{"formula": "reaction CH3C* → CH3* + C* on Si-terminated TiSi(210) (axes b < c < a)", "xc": "harmonic transition-state theory on optB88-vdW//rev-vdW-DF2", "remark": "the same calculation in rev-vdW-DF2 missed its lab check on barriers", "base-10 logarithm of the forward reaction rate constant in s⁻¹ at 200 °C": -7.2, "base-10 logarithm of the forward reaction rate constant in s⁻¹ at 300 °C": -3.5, "base-10 logarithm of the forward reaction rate constant in s⁻¹ at 400 °C": -0.9}
{"formula": "fully passivated Ge(100)-2×1 with one OH on each dimer atom along one side of the row and one H on each along the other", "case": "band of the Si-O stretch of O bonded to Ge and Si (mixed with the Ge-O stretch of O bonded to Ge and Si; one mode per cell) at the reacting site after the step O-H* + SiMe3(NMe2) → O-SiMe3* + HNMe2, cell covering 1.3 square nanometres", "xc": "r²SCAN+rVV10", "remark": "not checked against measurements; this method's intensities are noisy on Si and Ge, and weak ones by twofold or more; the product may have lower forms", "infrared intensity per cell for polarization perpendicular to the surface [km/mol]": 160}
{"formula": "AlF₂I adsorbed on the Al/Ni-terminated NiAl(110) surface", "xc": "RPBE//rev-vdW-DF2", "remark": "the same calculation in rev-vdW-DF2 missed its lab check; a bond is so stretched that an adsorbate may be little more than its pieces", "E_ad (negative = bound) [eV]": -1.09, "formation energy referenced to solid Al and gas-phase HF, HI and H₂ [eV]": -4.33}
{"formula": "amorphous HfO2 on amorphous InGa3Zn2O8", "case": "In atom (bonded to 6 O at 2.08 to 2.46 Å; 3.5 Å into the amorphous InGa3Zn2O8 from the interface) in a stack", "xc": "HSE06 ΔSCF", "remark": "atoms' shifts narrowly missed their lab check; one small model of the interface", "ΔBE(In 3d) vs. the amorphous InGa₃Zn₂O₈ interior mean [eV]": -0.13}
{"formula": "O vacancy near the amorphous HfO₂/amorphous SiO₂ interface", "case": "1.2 Å into the amorphous HfO2 from interface 1, total charge +2, reaction: H in the O vacancy + H on a nearby anion → the vacancy + H2", "xc": "r2SCAN meta-GGA", "remark": "one path at one site in one model; an end point may not be fully relaxed; may include a change elsewhere in the stack; the path dips below its start; the reactants have a lower arrangement; only H's modes are counted; not checked against measurements", "change in forward barrier height due to zero-point energy, for hydrogen [eV]": -0.145, "ZPE correction to the forward barrier (D) [eV]": -0.103, "zero-point contribution to the barrier of the back reaction with hydrogen [eV]": -0.040, "ZPVE correction to the reverse reaction barrier with D [eV]": -0.028, "ΔZPE of reaction for H [eV]": -0.105, "ZPE(final state) − ZPE(initial state), D isotope [eV]": -0.074}
{"formula": "α-cristobalite SiO2(101) with 4.9 single silanols per nm²", "case": "C atom (in C8H8O2Ru; bonded to H, 2 C and Ru; one of 4 alike) of the adsorbed product of the step Ru(chd)(CO)3 → Ru(chd)(CO)2* + CO (chd = 1,3-cyclohexadiene), coverage 0.61 per nm²", "xc": "PBEsol ΔSCF on r²SCAN+rVV10 geometries", "remark": "its lab check passed, but had no case like this; the product may have lower forms", "C 1s BE (vs. E_vac of the adsorbate-free surface, one-point calibration to experiment) [eV]": 289.96}
{"formula": "gaseous triethoxyphosphine (P(OEt)3)", "case": "P atom (bonded to 3 O), molecule in vacuo", "xc": "r²SCAN+rVV10", "shortest P–O bond length [Å]": 1.61, "largest bond length d(P–O) [Å]": 1.65}
{"formula": "MoF₃(ads) on β-Mo₂N(001) (Mo/N-term.)", "xc": "detailed balance with unit sticking on r²SCAN+rVV10//rev-vdW-DF2", "remark": "the same calculation in rev-vdW-DF2 missed its lab check on binding energies", "log10 k_des (s⁻¹) at 200 °C": -32.7, "log10 k_des (s⁻¹) at 300 °C": -23.7, "log10 k_des (s⁻¹) at 400 °C": -17.5}
{"formula": "H/Si(001)-(2×1) with unrebonded SB-type steps", "case": "reaction SiH3(g) + H* → SiH4(g) (abstraction by a radical) at a surface Si atom at a step's edge, cell cross-section 4.73 nm² parallel to the surface", "xc": "rev-vdW-DF2//r²SCAN+rVV10", "remark": "not checked against measurements; the surface has already gained unpaired spins", "reactant adsorption energy (negative if bound) [eV]": -0.50}
{"formula": "gas-phase reaction SiMe4 + NH3 → SiMe3(NH2) + CH4", "xc": "ωB97M-V//PBE0-D3(BJ)", "remark": "not checked against measurements; the barrier from the reactants' complex may be much higher", "H_TS − ΣH(separated reactants) at 298 K, one step [kJ mol⁻¹]": 217.8, "Δ‡G (one step, 298 K, 1 bar, from separated reactants) [kJ mol⁻¹]": 254, "Δ‡G (one step, 500 K, 1 bar, from separated reactants) [kJ mol⁻¹]": 280, "Δ‡G (one step, 700 K, 1 bar, from separated reactants) [kJ mol⁻¹]": 307}
{"formula": "Ge–Si bond cleavage in Ge(SiH₃)₂(OH)-SiH₃ (a cluster model of SiGe) by F⁻ in aqueous solution", "case": "with 3 extra explicit water molecules and 1 M etchant, via an associative route", "xc": "PBE0-D3(BJ)/SMD//B3LYP-D4", "remark": "this method missed its lab check; no saddle was found, so a constrained structure stands in for it", "Gibbs free energy change at 25 °C from the separated reactants to transition state 1 (Ge-F bond-forming step) [kJ mol⁻¹]": 68.6}
{"formula": "rutile-phase TiO₂ containing 1 Ta in place of Ti and 1 N in place of O per 16 formula units", "case": "lowest-energy configuration found, relaxed to zero stress, space group Cm, parent rutile axes with a ≤ b", "xc": "r²SCAN+rVV10", "remark": "not checked against measurements; functionals disagree on how polar it is; the cell is polar, so this may be a frozen ferroelectric's response; undoped rutile TiO2 comes out much too soft; includes local shifts around the defects", "P_ionic from formal oxidation states [μC/cm2]": 4.3}
{"formula": "N(CH₃)₂-covered Si-terminated PtSi(011) (cell axes b < a < c)", "case": "1.58 nm² of surface per periodic cell", "xc": "rev-vdW-DF2", "electron work function at a surface coverage of 5.1 nm⁻² [eV]": 3.54, "mean net charge per adsorbate from Bader analysis, coverage 5.1 per nm² [e]": -0.73}
{"formula": "BN", "sg": "F-43m", "case": "Ru on B's site", "xc": "r2SCAN meta-GGA", "remark": "the spin is unsure", "no. of unpaired electrons for defect charge +2": 1, "no. of unpaired electrons for defect charge +1": 0.0, "no. of unpaired electrons for defect charge 0": 1, "no. of unpaired electrons for defect charge -1": 2, "no. of unpaired electrons for defect charge -2": 3, "Ru local moment for q = +2 (PAW sphere) [Bohr magnetons]": 0.69}
{"formula": "Sr₃Ir₄Sn₄", "sg": "I4̄3m, No. 217", "case": "r2SCAN-relaxed structure", "xc": "r²SCAN + Boltzmann transport with a constant relaxation time", "remark": "this method missed its lab check on Hall coefficients for a constant mean free path; the mean Hall coefficient's sign depends on the scattering that is assumed", "initial slope dρ_H/dB of the ordinary Hall resistivity at 295 K (negative if electron-like) [×10⁻¹⁰ m³/C]": -15.4}
{"formula": "TiSi₂ (Strukturbericht C54), (131) twin boundary, W on Ti site", "case": "0.73 nm² of boundary area per solute atom, cell axes in order of increasing length a, b, c", "xc": "DFT (PBEsol)", "remark": "not checked against measurements", "energy of the solute at its most stable segregation site minus that on a substitutional site in bulk TiSi₂ [eV]": 0.10}
{"formula": "polar orthorhombic hafnium oxide", "sg": "Pca2₁, No. 29", "case": "nitrogen atom occupying an oxygen lattice site paired with a magnesium atom occupying a hafnium lattice site, most stable configuration of each charge state", "xc": "r2SCAN meta-GGA", "remark": "the supercell may bias an open shell's anisotropy; not checked against measurements", "strain derivative of the defect formation energy, dE_f/dε, for biaxial tension in the (001) plane, q = +2, E_F at the VBM [meV/%]": -46, "first derivative of the defect formation energy with respect to tensile strain, [100] uniaxial stress, q = +2, Fermi level pinned at the top of the valence band [meV/%]": -9}
{"formula": "H-capped GaP(001)-2×2", "case": "reaction Zn(CH3)2(g) + H* → ZnCH3* + CH4(g) (exchange with a surface group; the molecule's C atom bonds to the surface group's H atom, and the rest of the molecule stays on the surface) at a surface P atom, one hydrogen atom per dimer, 1.18 nm² surface cell", "xc": "rev-vdW-DF2//r²SCAN+rVV10", "remark": "not checked against measurements", "forward reaction barrier from the adsorbed state [eV]": 0.94, "transition-state energy relative to the separated reactants [eV]": 0.56, "reverse reaction barrier relative to the adsorbed product state [eV]": 1.78, "overall energy barrier including desorption (largest rise from any state to a later one) [eV]": 0.94}
{"formula": "gas-phase reaction Mg(iBu)2 → MgH(iBu) + Me2C=CH2", "xc": "r²SCAN-D4//PBE0-D3(BJ)", "remark": "not checked against measurements", "ΔH_rxn at 298 K [kJ mol⁻¹]": 86.6}
{"formula": "disilicon dinitride oxide (Si₂N₂O)", "sg": "Cmc2₁, No. 36", "case": "cobalt atom occupying a silicon lattice site, most stable configuration of each charge state", "xc": "HSE06 hybrid DFT", "remark": "the supercell may bias an open shell's anisotropy; not checked against measurements", "lowest principal value of the defect elastic dipole, q = -1, Fermi energy at the valence-band maximum (expansion positive) [eV]": 5.6, "intermediate principal component of the defect elastic dipole in charge state -1, Fermi energy at the valence-band maximum, positive for a defect that expands the host [eV]": 10.1, "highest principal component of the elastic dipole tensor, P_max (charge state -1, Fermi level at the valence band maximum, positive for expansion of the host) [eV]": 12.7}
{"formula": "CH₃N(ads) → CH₃(ads) + N(ads) on the Ru(101̄1) surface", "xc": "r²SCAN+rVV10//rev-vdW-DF2", "remark": "not checked against measurements", "ΔE_rxn (species adsorbed separately) [eV]": -0.39}
{"formula": "bare NiSi(010), in the setting Pnma, whose b is the shortest axis", "case": "Cl atom (bonded to Si of the surface) of reacted MoCl5 (split into Cl4Mo (on Ni and Si) and Cl (on Si)), coverage 0.89 per nm²", "xc": "r²SCAN+rVV10", "remark": "the thin slab distorts; the surface is metastable, as it has a lower form; other products may be lower", "chlorine–silicon bond distance to the surface [Å]": 2.08, "z coordinate relative to the highest non-hydrogen atom of the slab without adsorbate [Å]": 2.1}
{"formula": "substitutional F on the O site in amorphous Ga-Zn-O (Ga:Zn = 1:2)", "case": "O site whose first shell was Zn at 1.90, 1.92, 1.95 and 2.04 Å, electron chemical potential at the CBM, atomic chemical potentials set by ½F₂ and ½O₂", "xc": "r2SCAN meta-GGA", "remark": "a learned potential made the glass; not checked against measurements; one site in one model; the ion has left its site, so it's more like an interstitial near a neutral vacancy", "energy required to form the defect in charge state -1 [eV]": 0.26}
{"formula": "bare monoclinic WO3(001)", "case": "ordered monolayer of the carboxylic acid C19H38O2 (R-COOH → RCOO* + H*, R = octadecyl, H* on a surface anion), 3.69 molecules per nm², 2 per cell", "xc": "rev-vdW-DF2", "remark": "this kind of calculation missed its lab check; such changes were mostly too negative; protons moved, so the layer isn't quite the equation's product", "Φ_coated − Φ_uncoated (step in E_vac at zero band bending) [eV]": -1.91}
{"formula": "gas-phase dissociative ionization e⁻ + Hf(NEtMe)2 → Hf(NEtMe) + NEtMe⁺ (rearranged) + 2 e⁻", "xc": "ωB97M-V//ωB97X-D3(BJ)", "remark": "not checked against measurements", "0 K thermochemical threshold energy [eV]": 8.96}
{"formula": "Ti2AlN", "sg": "P63/mmc", "case": "Co on Ti's site", "xc": "r2SCAN meta-GGA", "remark": "not checked against measurements", "E_sol(Co), μ_Co = E_bulk(Co), μ_Ti = E_bulk(Ti) [eV]": 2.64}
{"formula": "reaction Ti(CH3CH(CH3)O)2N* + H* → Ti(CH3CH(CH3)O)N* + CH3CH(CH3)OH* on N/Ti-terminated TiN(100)", "xc": "r²SCAN+rVV10//rev-vdW-DF2", "remark": "this method puts whole depositions too far uphill", "ΔE_rxn (species adsorbed separately) [eV]": 1.90}
{"formula": "alpha-alumina", "case": "platinum atom occupying an aluminum lattice site, 1×10²⁰ cm⁻³ of defects in the +1 charge state, neglecting phonon-carrier scattering", "xc": "PBEsol (partly with r²SCAN force constants) + T-matrix and Boltzmann transport", "remark": "the same calculation in r2SCAN missed its lab check on dopants that give free carriers; the defect's scattering is probably a little low", "mean defect scattering rate of 2 THz phonons [ns⁻¹]": 4.7, "mean defect scattering rate of 3 THz phonons [ns⁻¹]": 41, "mean defect scattering rate of 4 THz phonons [ns⁻¹]": 260, "mean defect scattering rate of 6 THz phonons [ns⁻¹]": 180, "mean defect scattering rate of 8 THz phonons [ns⁻¹]": 110, "mean defect scattering rate of 12 THz phonons [ns⁻¹]": 110}
{"formula": "lithium–cesium neutral-atom pair in isolation", "case": "vs. E_cm, classical scattering on the repulsive part of V(r), lowest state found", "xc": "scalar-relativistic ωB97M-V", "remark": "not checked against measurements", "elastic momentum-transfer cross section Q_m at 100 eV [Å²]": 2.57, "elastic momentum-transfer cross section Q_m at 300 eV [Å²]": 1.29, "elastic momentum-transfer cross section Q_m at 1000 eV [Å²]": 0.529, "elastic momentum-transfer cross section Q_m at 3000 eV [Å²]": 0.208}
{"formula": "amorphous oxide with a metal composition of In:Ga:Zn = 1:3:2", "case": "Ga atom (bonded to 5 O at 1.83 to 2.14 Å), defect-free quenched configuration #7", "xc": "r²SCAN with semicore states", "remark": "such values missed their lab check; a learned potential made the glass", "⁷¹Ga quadrupolar coupling constant C_Q [MHz]": 22.7}
{"formula": "zirconium monochloride (ZrCl)", "sg": "R3̄m, No. 166", "case": "r2SCAN-relaxed structure", "xc": "LAK + Boltzmann transport with a constant relaxation time", "remark": "the same calculation in r2SCAN missed its lab check on Hall coefficients for a constant mean free path; without dispersion, so weakly bound layers or chains may lie too far apart; the lattice has imaginary phonons at 295 K in one or more functionals; the mean Hall coefficient's sign depends on the scattering that is assumed; so anisotropic that a polycrystal's value can lie far from the mean; numerically unsure, as it hardly conducts in one direction", "initial slope dρ_H/dB of the ordinary Hall resistivity for B ∥ a at 295 K (negative if electron-like) [×10⁻¹⁰ m³/C]": -90.7, "R_H (ordinary, B → 0, B ∥ c, T = 295 K, negative if electron-like) [×10⁻¹⁰ m³/C]": 71.3, "orientationally averaged weak-field ordinary Hall coefficient at 295 K [×10⁻¹⁰ m³/C]": -36.7}
{"formula": "free-standing SnO₂ in the rutile structure (P42/mnm, (110) slab, thickness = 4 cation layers)", "case": "pristine surfaces, ε_biaxial = +2%", "xc": "PBEsol on r²SCAN+rVV10 geometries", "remark": "not checked against measurements", "specific surface energy (mean of both faces, relative to the equally strained crystal) [J/m²]": 1.13, "energy relative to the bulk rutile (P42/mnm) phase without strain [meV per cation]": 421.8, "energy of the equally strained crystal that it was cut from relative to the bulk rutile (P42/mnm) phase without strain [meV per cation]": 26.6, "unsigned vacuum potential jump ΔV_vac between opposite faces [eV]": 0.00}